{"compound": "Na3AuIn2", "space_group": "Fd-3m", "method": "r²SCAN", "ε1 at 633 nm": -9.8, "imaginary part of the dielectric constant at a wavelength of 633 nm": 14}
{"compound": "Ga7Ag", "space_group": "#225", "method": "r²SCAN", "ε1 at 633 nm": -55, "imaginary part of the dielectric constant at a wavelength of 633 nm": 23}
{"compound": "RuI2Br", "space_group": "#38", "method": "r2SCAN+rVV10", "ε1 at 633 nm": 8.4, "imaginary part of the dielectric constant at a wavelength of 633 nm": 5.0}
{"compound": "Pd2IrMg4", "space_group": "#166", "method": "r²SCAN", "ε1 at 633 nm": -11, "imaginary part of the dielectric constant at a wavelength of 633 nm": 17}
{"compound": "CaEuCu2Sb2", "space_group": "P-3m1", "method": "r²SCAN", "ε1 at 633 nm": 23, "imaginary part of the dielectric constant at a wavelength of 633 nm": 16}
{"compound": "Pd3IrCa2As4", "space_group": "#115", "method": "r²SCAN", "ε1 at 633 nm": -7.5, "imaginary part of the dielectric constant at a wavelength of 633 nm": 12}
{"compound": "SnY2Se", "space_group": "#141", "method": "r2SCAN+rVV10", "ε1 at 633 nm": 5.3, "imaginary part of the dielectric constant at a wavelength of 633 nm": 12}
{"compound": "Y2IrP", "space_group": "Amm2", "method": "r²SCAN", "ε1 at 633 nm": 15, "imaginary part of the dielectric constant at a wavelength of 633 nm": 16}
{"compound": "AlZn2Sc", "space_group": "#63", "method": "r²SCAN", "ε1 at 633 nm": -5.3, "imaginary part of the dielectric constant at a wavelength of 633 nm": 20}
{"compound": "Ir6NbTi5", "space_group": "#71", "method": "r²SCAN", "ε1 at 633 nm": 15, "imaginary part of the dielectric constant at a wavelength of 633 nm": 34}
{"compound": "VTiB2", "space_group": "#38", "method": "r²SCAN", "ε1 at 633 nm": 5.0, "imaginary part of the dielectric constant at a wavelength of 633 nm": 20}
{"compound": "Zn5Pd4Nb", "space_group": "#123", "method": "r²SCAN", "ε1 at 633 nm": -8.1, "imaginary part of the dielectric constant at a wavelength of 633 nm": 16}
{"compound": "Ga2Nb2Zr", "space_group": "#127", "method": "r²SCAN", "ε1 at 633 nm": 4.3, "imaginary part of the dielectric constant at a wavelength of 633 nm": 18}
{"compound": "La2Ni2AsP", "space_group": "P-6m2", "method": "r²SCAN", "ε1 at 633 nm": 8.4, "imaginary part of the dielectric constant at a wavelength of 633 nm": 16}
{"compound": "Y2SrGe2", "space_group": "#127", "method": "r²SCAN", "ε1 at 633 nm": 7.2, "imaginary part of the dielectric constant at a wavelength of 633 nm": 16}
{"compound": "Ba3LaO4", "space_group": "C2/m", "method": "r²SCAN", "ε1 at 633 nm": 0.80, "imaginary part of the dielectric constant at a wavelength of 633 nm": 0.30}